DFT results

[r²SCAN] 211 MAX phase AlTa2C, (0001)-oriented surface, top layer Ta, then C: work function Φ = 5.0 eV
[r²SCAN] monoclinic Eu4AmO10B3 (space group Cm), V_O^0, Wyckoff 2a, (x, y, z) = (0.18, 0, 0.09), O-rich chemical potentials: formation energy before relaxation = 6.26 eV, total magnetic moment change ΔM = 2 μB
[HSE] monoclinic ordered Hf0.5Zr0.5O2 (space group Pc), Mg_Hf-F_O associate, alloy with ordered site occupancy (remark: the host may rearrange around F_O–Mg_Hf(+1); the host may rearrange around Mg_Hf(+1); a lower state of Mg_Hf(+1) may be missing): binding energy for Fermi level at the host's own trapped hole's level (positive if bound) = 0.84 eV
[HSE] TiSnO4 (space group I41md), Cl on O's site, site 8b at 0 0.2 0.24 (remark: further charges may be stable): trap level Et − Ev (0/+) = 3.19 eV, trap depth Ec − Et (0/+) = 0.24 eV
[r2SCAN+rVV10 with HSE06 band edges] orthorhombic PdBaS2 (space group Cmcm), V_Pd, in the growth environment that most promotes this defect (remark: further charges may be stable): E_form at the VBM (q = +2) = 0.31 eV, E_form at the VBM (q = 0) = 1.07 eV, E_form at the VBM (q = -2) = 2.75 eV
[r²SCAN] hexagonal PdMgY (space group P-62m), interchange of one Mg atom and one Y atom, charge: 0: energy required to interchange two atoms on nearby lattice sites = 0.78 eV
[r2SCAN+rVV10] chalcopyrite AgInSe2 (space group I-42d), (102) surface, ending in AgInSe2 over AgInSe2, from the bulk band edges: VBM depth below vacuum = 5.6 eV
[r²SCAN] cubic PtCr3 (space group Pm-3n), (100)-oriented surface, top layer Cr2Pt, then Cr: work function Φ = 4.6 eV
[DD-RSH-CAM] orthorhombic P2O5 (space group Fdd2), V_O, at (0.08, 0.31, 0.02) on the 16b Wyckoff position (remark: further charges may be stable): trap level Et − Ev (0/2+) = 4.29 eV, trap depth Ec − Et (0/2+) = 6.47 eV
[r²SCAN] tetragonal Ga4Ba (space group I4/mmm), (001)-oriented surface, top layer a half-occupied layer of Ba, then Ga: Δz of surface Ba (positive away from the slab center) = -0.14 angstrom
[r2SCAN+rVV10] InGaSe (In content 25%) (space group P63/mmc), chemically disordered alloy: mean atomic volume = 26 Å³/atom
[HSE] K6CoS4 (space group P63mc), (11-20) surface, ending in K over KS, from the bulk band edges: VBM depth below vacuum = 3.1 eV
[r²SCAN] stannite-type FeCu2GeSe4, (101)-oriented surface, top layer a half-occupied layer of Ge, then Se: depth of empty surface states below the conduction band minimum = 0.23 eV, scalar surface stress ½ Tr f (positive if tensile) = 0.6 N/m
[r2SCAN+rVV10 with HSE06 band edges] hexagonal Rb2S2 (space group P-62m), Br_S, 4h site at (1/3, 2/3, 0.18): trap level Et − Ev (−/0) = 1.16 eV, trap depth Ec − Et (−/0) = 1.51 eV
[r²SCAN] tetragonal Ir3Si (space group I4/mcm), V_Ir^0, Wyckoff 4a, (x, y, z) = (0, 0, 0.25), Ir-rich chemical potentials: formation energy before relaxation = 1.53 eV, total magnetic moment change ΔM = 0.0 μB
[HSE] monoclinic NpGeI6 (space group C2/m): computed band gap energy Eg of the free-standing monolayer = 1.57 eV
[r²SCAN] Hg2P3Cl (space group C2/c), (11-1) surface, ending in Hg over Cl: Δz of surface Hg (positive away from the slab center) = -0.66 angstrom
[r²SCAN] monoclinic Zn4Cu2Sr9O14 (space group C2/m), (20-1)-oriented surface, top layer a half-occupied layer of Sr, then SrZn, from the bulk band edges: VBM depth below vacuum = 3.1 eV
[r2SCAN with HSE06 band edges] orthorhombic AlGa2N3 (space group Imm2), Mg_Al, in the growth environment that most promotes this defect (remark: further charges may be stable): formation energy ΔEf with the Fermi level at the center of the bandgap = 0.99 eV
[r2SCAN with HSE06 band edges] monoclinic AuLiF4 (space group C2/c), Cl_F, 8f lattice site located at 0.13, 0.34, 0.18: unpaired electron count at charge +1 = 1, unpaired electron count at charge 0 = 0.00
[r²SCAN] zinc-blende BAs, diffusion of interstitial tungsten, neutral charge state (remark: In r2SCAN the search met a form with two or more host atoms on other elements' sites, 2.8 eV under the path's top; this method missed its lab check): activation energy for 3D migration = 3.42 eV
[r²SCAN] tetragonal Tl3La5 (space group I4/mcm), (110)-oriented surface, top layer La2Tl2, then 2 La: work function Φ = 3.2 eV
[r2SCAN with HSE06 band edges] monoclinic VAlO4 (space group C2/m), Vac_O, crystallographic site 4i, (x, y, z) = (0.14, 0, 0.01) (remark: further charges may be stable): zero-phonon transition energy for hole capture by the q = +1 defect = 2.45 eV, reorganization energy for hole capture by the q = +1 defect = 0.75 eV, average phonon energy for hole capture in charge state +1 = 92 meV, lower bound on the Huang–Rhys factor S for hole capture in charge state +1 = 8.2, classical hole capture barrier from the configuration coordinate diagram (initial charge +1) = 0.95 eV, free-to-bound emission peak (radiative hole capture, initial q = +1) = 1.70 eV
[r²SCAN] hexagonal BaAlBO3F2 (space group P-62c), V_B^0, μ_B at the B-rich limit: formation enthalpy = 10.3 eV
[r²SCAN] orthorhombic Cu2Mg3Sc2 (space group Cmmm), interchange of one Mg atom and one Sc atom, charge: 0: energy required to interchange two atoms on nearby lattice sites = 0.71 eV
[r²SCAN] HfVP (space group Pnma), (100) surface, ending in P over V: surface energy γ = 2.5 J/m^2
[r2SCAN+rVV10] Ge5Te4Se (space group I4/mmm), (107) surface, ending in half a plane of Ge over Te and Ge: work function Φ = 4.5 eV
[r2SCAN with HSE06 band edges] Zn2GeSiP4 (space group I-4), Ge on Zn's site, site 2a at 0 0 0 (remark: further charges may be stable): unpaired electron count at charge +2 = 0.00, unpaired electron count at charge +1 = 1, unpaired electron count at charge 0 = 0.00
[r2SCAN with HSE06 band edges] trigonal V2MgAg2BaO8 (space group P-3), Vac_O, 6g site (0.09, 0.33, 0.68), chemical potentials set by the decomposition products: formation energy ΔEf with the Fermi level at the center of the bandgap = 3.27 eV
[r²SCAN] NaTl-type ZnLi (space group Fd-3m), (110)-oriented surface, top layer ZnLi, then ZnLi: Δz of surface Li (positive away from the slab center) = 0.10 angstrom, Δz of surface Zn (positive away from the slab center) = -0.20 angstrom
[r2SCAN with HSE06 band edges] monoclinic MgBi2O4 (space group C2/m), Pb_Bi, in the growth environment that most promotes this defect: formation energy ΔEf with the Fermi level at the center of the bandgap = 0.54 eV
[HSE] monoclinic GaMnLa2O6 (space group P21/c), (010)-oriented surface, top layer 2 O, then La, from the bulk band edges: VBM depth below vacuum = 5.5 eV